DFT results

migration of the complex of substitutional Sn and a vacancy on Al sites along the Σ3 (112) symmetric tilt grain boundary about [1-10] in CsCl-structured IrAl by RPBE (remark: not checked against measurements) -> segregation energy referenced to the identical defect in bulk IrAl (negative values favor segregation) -0.88 eV